DFT results

formula & system & method & remark & quadrupole coupling C_Q of ¹⁷O [MHz] \\
\hline
low-density a-InGaZnO₄ (ρ = 5.24 g/cm³) & O atom (bonded to 2 Ga and 1 Zn at 1.81 to 1.97 Å), quenched, defect-free, sample ID 8 & r²SCAN with semicore states & such values missed their lab check; a learned potential made the glass; the sign means little, as η is near 1 & 4.38 \\